Simulation summary

| Compound | System | Theory | Mean number of solute–H···OH₂ hydrogen bonds to the outer waters | Mean number of H-bonds accepted by the solute from the outer waters |
|---|---|---|---|---|
| aqueous NH3OH⁺ | singlet, protonated at O on N and amine N; ligand, in any protonation state: hydroxylamine | B3LYP-D4/C-PCM with 12 explicit outer waters | 4 | 1.3 |